Simulation summary

Au2Ni (I4/mmm) by r²SCAN (remark: without LO-TO splitting) → highest zone-center phonon frequency 208 cm-1
Fe2RuZn3 (P4/mmm) by SevenNet-l3i5 (machine-learned potential) (remark: doubtful: it relaxed to a cell whose proportions differ from the given one's by over 8%; without LO-TO splitting) → highest zone-center phonon frequency 248 cm-1